Crystal	System	Method	Remark	Shortest bond length Co-C [Å]	Longest bond length Co-C [Å]	Bond length Co-N [Å]	Shortest bond length Co-Ir (to the surface) [Å]	Longest bond length Co-Ir (to the surface) [Å]	Height above the adsorbate-free surface's top heavy atom [Å]
clean Ir(111)	Co atom (in C2CoNO3; bonded to 2 C and N, and to 2 Ir of the surface) of reacted Co(CO)3(NO) (split into C2CoNO3 (on Ir) and CO (on Ir)), adsorption density 0.98 nm⁻²	r²SCAN+rVV10	other products may be lower	1.75	1.91	1.75	2.46	2.56	2.0